DFT results

Task: estimate the DFT-r2SCAN result for As substituting for Sn (next to 2 Ge, 1 Si and 1 Sn) in Sn3Ge3Si2 (Pm) (1 in 12).
Answer: a-axis length 7.271 Å, lattice parameter b 4.205 Å, unit cell dimension c 7.262 Å, average distance from the impurity site to the 4 nearest atoms 2.530 Å and atomic volume change ΔΩ/Ω<sub>0</sub> -0.824 %

Task: estimate the DFT-HSE06 result for cubic Sr<sub>2</sub>ScTiO<sub>6</sub> (strontium scandium titanium oxide) (Fm-3m).
Answer: calculated E<sub>g</sub> 0.00 eV

Task: estimate the PET-OMat-S (machine-learned potential) result for the point defect Si<sub>P</sub> in monoclinic cobalt phosphoselenide (CoPSe) (P2<sub>1</sub>/c) (1 out of 8).
Answer: substitution energy E<sub>sub</sub> 0.49 eV

Task: estimate the DFT-r2SCAN result for the (010) face of orthorhombic Sr<sub>3</sub>SSe<sub>2</sub> (Immm) (9.2-Å-thick slab).
Answer: ionization potential (IP) 4.66 eV

Q: What does EV93 give for monoclinic Ti-Nb-Ru-Al compound TiNb<sub>2</sub>Ru<sub>6</sub>Al<sub>3</sub> (C2/m)?
A: The average DOS within approximately ±0.4 eV of the Fermi level is 0.497 states/eV per atom.

Q: What does DFT-r2SCAN give for the (101) face of tetragonal Pt-Ag-Cu compound Pt<sub>4</sub>AgCu<sub>5</sub> (P4/mmm) (5.4-Å-thick slab)?
A: The average DOS within approximately ±0.2 eV of the Fermi level is 0.773 states/eV per atom.

Q: What does HSEsol give for the (100) face of orthorhombic Zn<sub>4</sub>CdSe<sub>4</sub>Te (Imm2) (8.2-Å-thick slab)?
A: The calculated E<sub>g</sub> is 2.36 eV.

Task: estimate the PET-OMat-S (machine-learned potential) result for the (010) surface of Pd6Ag5Bi (Cmmm) (6.2 Å film).
Answer: surface energy γ 1.12 J/m2

Task: estimate the DFT-r2SCAN result for the (101) face of tetragonal iron indium selenide (FeIn<sub>2</sub>Se<sub>4</sub>) (I-42m) (15.4-Å-thick slab).
Answer: surface energy γ 0.47 J/m2

Q: What does r²SCAN+D3(BJ)-ATM give for Br substituting for Se in CuIn2S2Se2 (C2) (1 in 10)?
A: The substitution energy E<sub>sub</sub> is -1.12 eV.

Q: What does SevenNet-l3i5 (machine-learned potential) give for the (110) surface of RuCuGa2 (P4/mmm) (8.8 Å film)?
A: The surface energy γ is 1.07 J/m2.

Task: estimate the DFT (LDA) result for the (100) face of tetragonal MgLaPdSi<sub>2</sub> (magnesium lanthanum palladium silicide) (I-4m2) (10.4-Å-thick slab).
Answer: average DOS within approximately ±0.2 eV of the Fermi level 0.418 states/eV per atom

Experimentally, bulk ScSi (Cmcm) has a band gap of 0 eV (metallic, no gap).
Q: What does DFT-PBEsol give for the (100) face of CrB-type scandium monosilicide (9.9-Å-thick slab)?
A: The calculated E<sub>g</sub> is 0.00 eV.

Q: What does BEEF-vdW give for orthorhombic Ag-Cu compound Ag<sub>7</sub>Cu<sub>3</sub> (Amm2) (remark: doubtful: it includes the strain energy of another functional's geometry)?
A: The formation enthalpy is 0.08 eV atom⁻¹.

Q: What does HSEsol give for the point defect V<sub>Mn</sub>[0] (site 1 of 3) in orthorhombic Nb-Mn-Ru compound Nb<sub>6</sub>Mn<sub>5</sub>Ru (Immm) (24 atoms per supercell)?
A: The average DOS within approximately ±0.4 eV of the Fermi level is 0.340 states/eV per atom.

Task: estimate the DFT-PBEsol result for the point defect In<sub>Sn</sub> in tetragonal Mg-Ag-Sn compound MgAg<sub>2</sub>Sn (P4/mmm) (1 out of 8).
Answer: average DOS within approximately ±0.4 eV of the Fermi level 0.290 states/eV per atom

Task: estimate the DFT-PBEsol result for PdNi6 (R-3m).
Answer: magnetization M 0.59 μB per atom

Task: estimate the mBEEF result for the (10-11) face of rhombohedral In-Al compound In<sub>6</sub>Al<sub>7</sub> (R-3m) (4.8-Å-thick slab).
Answer: calculated E<sub>g</sub> 0.00 eV

Task: estimate the PET-OMat-S (machine-learned potential) result for the point defect Rh<sub>Co</sub> (next to 5 Hf and 2 Zr) in orthorhombic Hf-Zr-Co compound Hf<sub>3</sub>ZrCo<sub>2</sub> (Pmc2<sub>1</sub>) (1 out of 8).
Answer: substitution energy E<sub>sub</sub> -0.80 eV

Q: What does DFT-r2SCAN give for the (110) face of full-Heusler SnPd<sub>2</sub>Ti (9.0-Å-thick slab)?
A: The average distance from each atom to its closest neighbor is 2.689 Å, the height difference between the highest and lowest nuclei in the film is 7.236 Å and the minimum nearest-neighbour distance is 2.645 Å.

Q: What does DFT-PBEsol give for orthorhombic Fe-Pt-Cu compound FePt<sub>3</sub>Cu<sub>2</sub> (Cmmm)?
A: The a-axis length is 3.876 Å, the lattice parameter b is 11.66 Å, the unit cell dimension c is 7.089 Å, the ρ<sub>calc</sub> is 15.93 g/cc, the average distance from each atom to its closest neighbor is 2.610 Å and the minimum nearest-neighbour distance is 2.603 Å.

Q: What does LDA+U give for the (11-20) face of rhombohedral KUF<sub>6</sub> (potassium uranium fluoride) (R-3) (7.7-Å-thick slab) (remark: doubtful: it includes the strain energy of another functional's geometry)?
A: The surface energy γ is 0.15 J/m2.

Q: What does GFN1-xTB (tight binding) give for the point defect P<sub>S</sub> in tetragonal zirconium monosulfide (ZrS) (P4/nmm) (1 out of 16)?
A: The average DOS within approximately ±0.4 eV of the Fermi level is 3.338 states/eV per atom.

Q: What does DFT-r2SCAN give for tetragonal Mg-In-Sn compound Mg<sub>14</sub>InSn (P4/mmm)?
A: The average DOS within approximately ±0.4 eV of the Fermi level is 0.378 states/eV per atom.